DFT results

amorphous InGaZnO4 of low density (5.24 g/cm³), O atom (bonded to 1 In, 1 Ga and 2 Zn at 1.94 to 2.17 Å), defect-free, quenched sample 2; r²SCAN (remark: such values missed their lab check; a learned potential made the glass); C_Q(¹⁷O) 1.67 MHz; quadrupolar asymmetry parameter η_Q 0.37